[DFT (PBE)] La₂FeAlO₆ (space group I4/m), under biaxial strain of +3% in the (110) plane (remark: doubtful: the cells may be in different spin or electronic states, so their differences needn't come from the stated change): largest spin moment on one atom = 3.972 μB, energy relative to the unstrained cell = -41.97 meV/atom, mean in-plane stress, positive in tension = 5.865 GPa
[DFT (r2SCAN)] LiNi₂SnF₉ (space group Cccm): largest spin moment on one atom = 1.760 μB